Simulation summary

palladium gallium antimonide Pd9GaSb2 (space group P4/mmm, tetragonal) by r2SCAN meta-GGA => interband ε_2 at 3 eV 12, interband ε_2 at 5 eV 6.8
ScTi2Zn6 (space group P6/mmm) by r2SCAN meta-GGA => bulk elastic modulus 101 GPa
actinium silver nickel oxide Ac2AgNiO6 (space group P21/c, monoclinic) by r2SCAN+U => calculated electronic band gap E_g with SOC included 0.00 eV
potassium silver iridium chloride K2AgIrCl6 (space group R-3, rhombohedral) by r2SCAN+rVV10 => electric field gradient V_zz at K 0.82 ×10²¹ V/m², η of the EFG at K 0.00, magnitude of C_Q(K) 1.20 MHz, highest K NQR frequency 0.598 MHz, electric field gradient V_zz at Ag 1.00 ×10²¹ V/m², η of the EFG at Ag 0.00